Calculated properties

O vacancy near the interface of SiO₂-on-Si(001) (structure model 3), at a depth of 5.6 Å in amorphous SiO₂ from interface 1 by r2SCAN meta-GGA (remark: one site in one model; one charge is only metastable; includes a wider rearrangement of the stack; the same calculation in HSE06 missed its lab check) -> transition level above valence band of Si (+2/+1) 0.90 eV, transition level above valence band of Si (+2/0) -0.53 eV, transition level above valence band of Si (+1/0) -1.95 eV